| compound | symmetry | system | functional | average nearest-neighbour interatomic distance [Å] | height difference between the highest and lowest nuclei in the film [Å] | minimum nearest-neighbour distance [Å] |
|---|---|---|---|---|---|---|
| (100)-oriented Ba2Bi surface | #139 | film thickness 10.4 Å | r2SCAN meta-GGA | 3.558 | 9.755 | 3.418 |
| (100)-oriented Fe2ZrSi2 surface | #139 | film thickness 5.7 Å | DFT (PBEsol) | 2.344 | 3.949 | 2.190 |